At the r²SCAN+U level, BaFe(SO4)2 (P-1) shows a specific heat at constant volume at 298 K of 0.518 J/(g K).

According to r2SCAN meta-GGA, hafnium oxysulfide (P213) has a specific heat at constant volume at 298 K of 0.273 J/(g K).

At the r²SCAN+rVV10 level, ZrGeSe3S (Cmc21) shows a specific heat at constant volume at 298 K of 0.322 J/(g K).

According to r²SCAN+rVV10, C20H20MnN2O8 (P-1) has a specific heat at constant volume at 298 K of 1.03 J/(g K).

At the r2SCAN meta-GGA level, GaCrS3 (C2/c) shows a specific heat at constant volume at 298 K of 0.503 J/(g K).

According to r²SCAN+rVV10, CdNa2TeS (P3m1) has a specific heat at constant volume at 298 K of 0.374 J/(g K).

According to r2SCAN meta-GGA, Ba3CaPdO6 (R-3c) has a specific heat at constant volume at 298 K of 0.355 J/(g K).

According to r2SCAN meta-GGA, Tb3WO9B (P63) has a specific heat at constant volume at 298 K of 0.309 J/(g K).

According to r2SCAN meta-GGA, bixbyite-type terbium(III) oxide has a specific heat at constant volume at 298 K of 0.279 J/(g K).

At the r2SCAN meta-GGA level, SnGeO4 (Cmmm) shows a specific heat at constant volume at 298 K of 0.419 J/(g K).

At the r²SCAN+rVV10 level, MnBa2As2 (Ibam) shows a specific heat at constant volume at 298 K of 0.252 J/(g K).

According to r2SCAN meta-GGA, Ti3CaO7 (Pnma) has a specific heat at constant volume at 298 K of 0.682 J/(g K).